DFT results

Formula	Space group	Case	Theory	Remark	Result	observed
thallium rhodium selenide TlRhSe2	R-3m	at the lattice parameters of KRhSe2	GGA-PBEsol	-	mean NN distance 2.686 angstrom; average of the 6 shortest interatomic distances from the Tl site 3.194 angstrom	-
Sn3Si3C4Ge2	Cm	-1.6% equibiaxial strain in (001)	r²SCAN	-	electronic DOS in a window of about ±0.4 eV centered on the Fermi energy 0.128 states/eV per atom; strain energy 6.654 meV per atom; mean biaxial stress (tension positive) -3.734 GPa	-
BAl6P2As5	Imm2	+0.5% equibiaxial strain in (001)	r²SCAN	-	mean atomic volume 20.9 Å3/atom	-
PtNi6Ge	P-6m2	spins ferromagnetic	rMS-RPBEl	-	electronic DOS in a window of about ±0.2 eV centered on the Fermi energy 1.212 states/eV per atom; spin polarisation near the Fermi level -56.40 %; maximum local spin moment 0.483 Bohr magnetons	-
Ti4GeN2	Cmcm	-1.5% uniaxial strain along [100]	PET-OMat-S (machine-learned potential)	-	strain energy 1.395 meV per atom; σ (uniaxial, tension positive) -2.365 GPa	-
Ba2AcLaO4I2	Cm	-	MS0	doubtful: it includes the strain energy of another functional's geometry	E_f -3.04 eV per atom	-
β-Li3N	-	+3% shear deformation between [11-20] and [1-100]	HLE16	-	CBM effective mass 0.43 mₑ	-
Mg4Mo3WN8	Imm2	-3% biaxial strain in the (001) plane, other dimensions held	MACE-MPA-0 (machine-learned potential)	-	strain energy 26.61 meV per atom; mean biaxial stress (tension positive) -15.00 GPa	-
Zn2AuAl intermetallic	P4/mmm	-	MACE-MPA-0 (machine-learned potential)	-	min. optical phonon freq. at Γ (imag. as negative) 47.59 cm-1	-
Sr2Au6In intermetallic	Fm-3m	-	r²SCAN	-	mean atomic volume 23.9 Å3/atom	-
MgAu2Ga	P63/mmc	+0.5% biaxial strain in the (11-20) plane	WC	-	electronic DOS in a window of about ±0.2 eV centered on the Fermi energy 0.219 states/eV per atom; strain energy 0.385 meV per atom; mean biaxial stress (tension positive) 0.749 GPa	-
thallium telluride TlTe	I4/mcm	at the lattice parameters of TlSe	HSE06	-	calculated electronic band gap 0.00 eV	-
C5H4N2O3Te2	P-1	-	vdW-DF3-opt1	doubtful	hole conductivity effective mass (directional harmonic mean) 1.765 mₑ	-
tantalum platinum selenide TaPt3Se8	C2/m	+1.6% uniaxial deformation along [001], cell otherwise fixed	LDA	-	electronic DOS in a window of about ±0.4 eV centered on the Fermi energy 0.311 states/eV per atom	-
Sn2Zn3Se2Te3	C2/m	-	r²SCAN	-	E_f -0.31 eV per atom	-
AsSBr	P-1	-	rVV10	-	E_f -0.48 eV per atom	-
yttrium oxide Y2O3	R-3c	-	r²SCAN	-	relative total energy (Ia-3 phase taken as zero) 49.32 meV per atom	-
CoPd intermetallic	Pmma	-	GGA-PBEsol	-	calculated electronic band gap 0.00 eV	Pd0.5Co0.5 (alloy): band gap 0 eV (metallic, no gap)
TiNiAl6 intermetallic	C2/m	C2/m ordering, 50% unlike pairs	GGA-PBEsol	-	mean atomic volume 14.8 Å3/atom	-
FeRh2Al4 intermetallic	I4/mmm	-	WC	doubtful: it includes the strain energy of another functional's geometry	E_f -0.69 eV per atom	-
indium gallium phosphide InGaP2	R3m	R3m ordering, 12% unlike pairs	r²SCAN	-	configurational energy relative to the ordered R3m structure containing 25% unlike pairs -0.647 meV per atom	-
MnNi5 intermetallic	Cmmm	-	PET-OMat-S (machine-learned potential)	-	mean atomic volume 11.1 Å3/atom	-
ZrSiO4	Pmmm	-	PBE0	-	calculated electronic band gap 3.95 eV	ZrSiO4 (amorphous): band gap 6.0 eV
beryllium cadmium sulfide BeCd3S4	I-42m	ε_[110] = +2%, uniaxial	PET-OMAD-S (machine-learned potential)	-	strain energy 1.818 meV per atom; σ (uniaxial, tension positive) 1.357 GPa	-
KH2PO3Se	Cm	+1.2% shear deformation between [100] and [010]	HSE06@PBE	-	calculated direct band gap 5.184 eV	-
neptunium iron silicide NpFe2Si2	I4/mmm	+4.5% biaxial strain parallel to (001), zero out-of-plane strain	GGA-PBEsol	-	magnetic moment 0.57 Bohr magnetons per atom	-
WMo2S2Se4	Cm	-	r²SCAN+D3(BJ)	-	E_f -0.81 eV per atom	-
titanium manganese oxide TiMnO3	R3c	at a pressure of 5 GPa	r²SCAN	-	magnetic moment 0.00 Bohr magnetons per atom	-
Pd6SbTe2	I4mm	+1% biaxial strain parallel to (001), zero out-of-plane strain	r²SCAN	-	electronic DOS in a window of about ±0.2 eV centered on the Fermi energy 0.475 states/eV per atom; strain energy 2.262 meV per atom; mean biaxial stress (tension positive) 1.916 GPa	-
InCu2Sb	P21/m	-	HSE06	-	electronic DOS in a window of about ±0.2 eV centered on the Fermi energy 0.265 states/eV per atom	-
Sr4AuZn3 intermetallic	Pmm2	-1% equibiaxial strain in (001)	r²SCAN	-	d_max from Au to its first coordination shell 2.686 angstrom; perpendicular strain ε⊥ along the (001) normal 1.306 %	-
C5H4N2O3Se2	P-1	at a pressure of 1.5 GPa	HSE06+D3	-	calculated electronic band gap 2.94 eV	-